B2GP-PLYP-D3(BJ)//ωB97X-D3(BJ) gives the process e⁻ + V(SiH₃)₃ → V(SiH₃)₂⁻ + SiH₃ (DEA, gas phase) (remark: not checked against measurements; spin-contaminated) a thermochemical reaction threshold ΔE(0 K) of -0.35 eV.
PBE0-D3(BJ)//ωB97X-D3(BJ) gives the gas-phase dissociative electron attachment e⁻ + BMe(OMe)2 → B(OMe)2 + CH3⁻ (remark: not checked against measurements) a thermochemical reaction threshold ΔE(0 K) of 4.44 eV.
PBE0-D3(BJ)//ωB97X-D3(BJ) gives the EI fragmentation FeI(CO)₄ + e⁻ → [CO]⁺ + FeI(CO)₃ + 2e⁻ (gas phase) (remark: not checked against measurements; a ground state's spin is unsure) a thermochemical reaction threshold ΔE(0 K) of 15.13 eV.
PBE0-D3(BJ)//ωB97X-D3(BJ) predicts that dissociative electron capture by gaseous AsH(OH) to give As(OH)⁻ and atomic hydrogen (remark: not checked against measurements) has a thermochemical reaction threshold ΔE(0 K) of 2.00 eV.